With r²SCAN, we obtain for BeCd4S5 (beryllium cadmium sulfide) (I-4) a crystal density of 4.526 g/cm³, a mean distance to the closest neighbouring atom of 2.335 angstrom, an a-axis length of 8.930 angstrom, a unit-cell edge length c of 5.696 angstrom and a nearest-neighbor distance averaged over S atoms of 2.216 angstrom.

With PBEsol, we obtain for Y4Ni3PdAs4 (Pmm2) a crystal density of 7.148 g/cm³, a mean distance to the closest neighbouring atom of 2.546 angstrom, an a-axis length of 4.063 angstrom, a b lattice parameter of 7.579 angstrom, a unit-cell edge length c of 7.075 angstrom and a mean separation ⟨d⟩ between palladium and its 12 closest neighbors of 3.096 angstrom.

Calculations on intermetallic Ta3MoW2Al2 (I4mm) with r²SCAN yield a crystal density of 13.36 g/cm³, a mean distance to the closest neighbouring atom of 2.771 angstrom, an a-axis length of 4.697 angstrom, a unit-cell edge length c of 11.95 angstrom, a mean separation ⟨d⟩ between tantalum and its 14 closest neighbors of 2.969 angstrom and a mean separation ⟨d⟩ between molybdenum and its 14 closest neighbors of 2.959 angstrom.

Calculations on intermetallic Fe4Co6AlGa (C2/m) with r²SCAN yield a crystal density of 8.157 g/cm³, a mean distance to the closest neighbouring atom of 2.434 angstrom, an a-axis length of 8.011 angstrom, a b lattice parameter of 5.692 angstrom, a unit-cell edge length c of 6.339 angstrom and a ∠(a, c) of the conventional cell of 108.4 degrees.

With r²SCAN+rVV10, we obtain for Ge2SbTe3 (P21/m) a crystal density of 5.926 g/cm³, a mean distance to the closest neighbouring atom of 2.748 angstrom, an a-axis length of 8.611 angstrom, a b lattice parameter of 3.976 angstrom, a unit-cell edge length c of 10.64 angstrom and a ∠(a, c) of the conventional cell of 91.16 degrees.

Calculations on TaMo2S6 (tantalum molybdenum sulfide) (Cm) with r²SCAN+D3(BJ) yield a crystal density of 5.728 g/cm³, a mean distance to the closest neighbouring atom of 2.409 angstrom, an a-axis length of 16.82 angstrom, a b lattice parameter of 3.235 angstrom, a unit-cell edge length c of 6.307 angstrom and a ∠(a, c) of the conventional cell of 107.3 degrees.

Calculations on AlScGa4Y2N8 (Amm2) with HSE06 yield a crystal density of 5.083 g/cm³, a mean distance to the closest neighbouring atom of 1.985 angstrom, an a-axis length of 6.822 angstrom, a b lattice parameter of 6.743 angstrom, a unit-cell edge length c of 9.100 angstrom and a mean separation ⟨d⟩ between aluminum and its 4 closest neighbors of 1.907 angstrom.

Calculations on Pb2CN2Br2 (C2/m) with r²SCAN yield a crystal density of 6.214 g/cm³, a mean distance to the closest neighbouring atom of 2.120 angstrom, an a-axis length of 9.885 angstrom, a b lattice parameter of 4.233 angstrom, a unit-cell edge length c of 7.906 angstrom and a ∠(a, c) of the conventional cell of 97.03 degrees.

With PBEsol, we obtain for BiSnCsI5Br (Cc) a crystal density of 5.074 g/cm³, a mean distance to the closest neighbouring atom of 3.057 angstrom, an a-axis length of 7.885 angstrom, a b lattice parameter of 13.89 angstrom, a unit-cell edge length c of 14.09 angstrom and a ∠(a, c) of the conventional cell of 94.88 degrees.

With HSE06, we obtain for Rb2CuAuI2Br4 (Fmmm) a crystal density of 4.590 g/cm³, a mean distance to the closest neighbouring atom of 2.752 angstrom, an a-axis length of 11.07 angstrom, a b lattice parameter of 11.49 angstrom, a unit-cell edge length c of 11.43 angstrom and a nearest-neighbor distance averaged over I atoms of 2.653 angstrom.

With r²SCAN, we obtain for Al2Zr2Sc4SiC (I4/mmm) a crystal density of 3.609 g/cm³, a mean distance to the closest neighbouring atom of 2.468 angstrom, an a-axis length of 6.636 angstrom, a unit-cell edge length c of 9.536 angstrom, a mean separation ⟨d⟩ between carbon and its 6 closest neighbors of 2.224 angstrom and a mean separation ⟨d⟩ between silicon and its 6 closest neighbors of 2.493 angstrom.

Calculations on Sn3Pb3O8 (tin lead oxide) (Pm) with r²SCAN yield a crystal density of 7.620 g/cm³, a mean distance to the closest neighbouring atom of 2.195 angstrom, an a-axis length of 7.258 angstrom, a b lattice parameter of 3.420 angstrom, a unit-cell edge length c of 9.710 angstrom and a ∠(a, c) of the conventional cell of 91.03 degrees.

Calculations on Na2RbAsCl6 (R-3) with HSE06 yield a crystal density of 2.214 g/cm³, a mean distance to the closest neighbouring atom of 2.645 angstrom, an a-axis length of 6.837 angstrom, a unit-cell edge length c of 23.29 angstrom and a mean separation ⟨d⟩ between sodium and its 6 closest neighbors of 2.809 angstrom.

Calculations on W3MoSi4Ge4 (Immm) with r²SCAN yield a crystal density of 10.20 g/cm³, a mean distance to the closest neighbouring atom of 2.620 angstrom, an a-axis length of 4.629 angstrom, a b lattice parameter of 7.994 angstrom, a unit-cell edge length c of 9.240 angstrom and a mean separation ⟨d⟩ between molybdenum and its 10 closest neighbors of 2.664 angstrom.

With r²SCAN, we obtain for intermetallic PtAg5 (C2/m) a crystal density of 12.05 g/cm³, a mean distance to the closest neighbouring atom of 2.854 angstrom, an a-axis length of 9.555 angstrom, a b lattice parameter of 2.870 angstrom, a unit-cell edge length c of 8.157 angstrom and a ∠(a, c) of the conventional cell of 115.2 degrees.

With r²SCAN, we obtain for Ti3Si2 (titanium silicide) (P4/mbm) a crystal density of 4.380 g/cm³, a mean distance to the closest neighbouring atom of 2.501 angstrom, an a-axis length of 6.675 angstrom, a unit-cell edge length c of 3.400 angstrom and a mean separation ⟨d⟩ between titanium and its 4 closest neighbors of 2.606 angstrom.